DFT results

Within DFT (r2SCAN), Nb diffusing along the Ir(111)/TiN(111) CSL interface (Ti termination) (surface cell ratio 16:13, misorientation 13.9°, ε1 = 0.8% and ε2 = 0.8% in TiN) (remark: this method missed its lab check; an idealized interface; metastable, as the host can rebuild around the defect) is found to have an energy of the Nb_Ir–V_Ir pair relative to the most stable Nb state there of 0.93 eV.